Computed values

4H-SiC (biaxially strained by +3% in the (0001) plane) was studied in SevenNet-0 (machine-learned potential), where its energy relative to the unstrained cell equals 26.82 meV/atom and its mean in-plane stress, positive in tension equals 13.08 GPa.
Within DFT (PBEsol), monoclinic CrTiCN [Pm] is found to have a largest spin moment on one atom of 1.581 μB.
monoclinic Na2ZnHfO4 [C2/m] was studied in DFT (PBE), where its electron effective mass equals 0.36 electron masses.
hexagonal Ce2NiSi3 [P-6m2] (uniaxially strained by -1.5% along [11-20]) was studied in SevenNet-l3i5 (machine-learned potential), where its energy relative to the unstrained cell equals 1.361 meV/atom and its uniaxial stress, positive in tension equals -1.492 GPa.
monoclinic GaAl2BAs4 [Cm] (uniaxial [100] strain of +2.4%, laterally clamped) was studied in HSE06@PBE, where its theoretical band gap equals 0.91 eV.
orthorhombic NbMo3S8 [Pmm2] (uniaxially strained by +1.5% along [001]) was studied in PBE+D3(BJ), where its density of states within about 0.4 eV of the Fermi level equals 0.238 states/eV per atom, its energy relative to the unstrained cell equals 2.312 meV/atom and its uniaxial stress, positive in tension equals 2.978 GPa.
cubic TiCo [Pm-3m] (biaxially strained by -1.5% in the (001) plane) was studied in DFT-LDA, where its magnetic moment equals 0.00 μB per atom.
Within HSEsol, TiSi2C3 [I-4m2] (-1% biaxial strain in the (001) plane) is found to have a theoretical smallest direct gap of 1.625 eV.